First-principles data

[DD-PBE0 on HSE06 geometries] alpha-Ge, substitutional Mn impurity, q = -2, S = 5/2, near-Td symmetry, experimental lattice parameters: net spin magnetization summed over all Ge sites = 0.67 electrons, net spin magnetization summed over all Mn sites = 4.33 electrons
[r²SCAN on HSE06 geometries] rutile GeO2 (space group P42/mnm), Si on Ge's site next to a vacancy of Ge, charge -3, spin 1/2, about C1 symmetry: net spin magnetization summed over all Ge sites = -0.01 electrons, net spin magnetization summed over all O sites = 1.02 electrons, net spin magnetization summed over all Si sites = -0.01 electrons
[HSE] zinc-blende SiGe (space group F-43m), Pt on Si's site, an ordered alloy, charge +1, spin 1/2, about C3v symmetry (remark: sensitive to the k-mesh): net spin magnetization summed over all Ge sites = 0.51 electrons, net spin magnetization summed over all Pt sites = 0.22 electrons, net spin magnetization summed over all Si sites = 0.27 electrons